Calculated properties

We ran B3LYP-D4/C-PCM with no outer waters on TeF3(OH)2⁻ (aq) (singlet complex with a distorted square-pyramidal structure) and found that its shortest bond length from Te to F is 2.076 Å, its longest bond length from Te to F is 2.131 Å, its shortest bond length from Te to hydroxide is 1.971 Å and its longest bond length from Te to hydroxide is 2.027 Å.
We ran B3LYP-D4/C-PCM with no outer waters on [TeF3(OH)](aq) (singlet, see-saw structure) and found that its shortest bond length from Te to F is 1.935 Å, its longest bond length from Te to F is 2.017 Å and its bond length from Te to hydroxide is 1.929 Å.